Computed values

## Na3ScF6 (P21/c), Cd substituting for Sc, 1 in 4
DFT-PBEsol results
substitution energy: 10.0 eV

## orthorhombic Ni<sub>3</sub>CuAl<sub>4</sub> (Pmmm)
DFT (LDA) results
density of electronic states g(E) within roughly 0.4 eV on either side of the Fermi level: 0.332 states/eV per atom